First-principles data

Fe₆CoNi₂Pd₃ in C2/m / PBEsol / density 9.534 g/cc / mean distance to the closest neighbouring atom 2.558 Å / unit cell dimension a 7.287 Å / b 7.237 Å / length of lattice vector c 5.764 Å / lattice angle β of the conventional cell 107.8 deg
Y3Sc2AlN6 in P4/mmm / HSE06 / density 5.102 g/cc / mean distance to the closest neighbouring atom 2.266 Å / unit cell dimension a 3.310 Å / length of lattice vector c 13.89 Å / mean distance d_avg of the 6 nearest atoms from the Al site 2.284 Å
ScBrI₂ in Cm / HSE06+D3 / density 3.418 g/cc / mean distance to the closest neighbouring atom 2.575 Å / unit cell dimension a 14.33 Å / b 4.460 Å / length of lattice vector c 6.359 Å / lattice angle β of the conventional cell 115.1 deg
LuInOSe₂ in P4/nmm / PBEsol / density 7.616 g/cc / mean distance to the closest neighbouring atom 2.450 Å / unit cell dimension a 3.874 Å / length of lattice vector c 13.48 Å / mean distance d_avg of the 4 nearest atoms from the Lu site 2.210 Å
NaCu2Ag3Cl6 in C2 / PBEsol / density 4.077 g/cc / mean distance to the closest neighbouring atom 2.377 Å / unit cell dimension a 13.06 Å / b 5.618 Å / length of lattice vector c 8.131 Å / lattice angle β of the conventional cell 110.4 deg
LiAsF₆ in C2/m / r²SCAN / density 3.335 g/cc / mean distance to the closest neighbouring atom 1.771 Å / unit cell dimension a 8.838 Å / b 5.296 Å / length of lattice vector c 5.078 Å / lattice angle β of the conventional cell 124.9 deg
YFCl₂ in P6₃/mmc / HSE06+D3 / density 3.425 g/cc / mean distance to the closest neighbouring atom 2.549 Å / unit cell dimension a 3.897 Å / length of lattice vector c 13.18 Å / mean distance d_avg of the 6 nearest atoms from the Cl site 2.848 Å
La₃LuSe₄F₄ in Imm2 / HSE06 / density 5.370 g/cc / mean distance to the closest neighbouring atom 2.540 Å / unit cell dimension a 5.771 Å / b 8.551 Å / length of lattice vector c 12.33 Å / average nearest-neighbor distance around Lu (CN = 3) 2.278 Å
ordered GaSe₁.₇₅S₀.₂₅ in P1 / r²SCAN / density 4.617 g/cc / mean distance to the closest neighbouring atom 2.343 Å / unit cell dimension a 6.638 Å / b 7.544 Å / length of lattice vector c 7.744 Å / average nearest-neighbor distance around Se (CN = 2) 2.416 Å
MgLa₂FeS₆ in R3̄ / PBEsol / density 4.659 g/cc / mean distance to the closest neighbouring atom 2.408 Å / unit cell dimension a 6.825 Å / length of lattice vector c 14.59 Å / mean distance d_avg of the 2 nearest atoms from the S site 2.389 Å
Li3Lu2ScPt3Si3 in Imm2 / r²SCAN / density 9.693 g/cc / mean distance to the closest neighbouring atom 2.682 Å / unit cell dimension a 4.436 Å / b 13.33 Å / length of lattice vector c 6.288 Å / average first-shell bond length around the Si site 2.804 Å
B₂PSb in I4̄2d / r²SCAN / density 4.991 g/cc / mean distance to the closest neighbouring atom 2.050 Å / unit cell dimension a 4.901 Å / length of lattice vector c 9.662 Å / mean distance d_avg of the 4 nearest atoms from the Sb site 2.265 Å
AgCo₇ in P4/mmm / r²SCAN / density 9.226 g/cc / mean distance to the closest neighbouring atom 2.471 Å / unit cell dimension a 2.561 Å / mean distance d_avg of the 12 nearest atoms from the Co site 2.528 Å
MgTaAu₂ in I4/mmm / r²SCAN / density 14.18 g/cc / mean distance to the closest neighbouring atom 2.835 Å / unit cell dimension a 4.631 Å / length of lattice vector c 6.543 Å / mean distance d_avg of the 12 nearest atoms from the Au site 2.981 Å
Zr₂MoAu in Fm3̄m, (001) in-plane biaxial strain of +3% / r²SCAN / density 10.08 g/cc / mean distance to the closest neighbouring atom 2.943 Å / shortest center-to-vertex distance in the Au coordination polyhedron 2.943 Å / maximum first-shell Au–neighbour separation r_max 2.943 Å / strain along the (001) plane normal -3.214 %
BaIrZnIn in R3m / r²SCAN / density 8.090 g/cc / mean distance to the closest neighbouring atom 2.847 Å / unit cell dimension a 4.457 Å / length of lattice vector c 18.25 Å / mean distance d_avg of the 6 nearest atoms from the Ir site 2.677 Å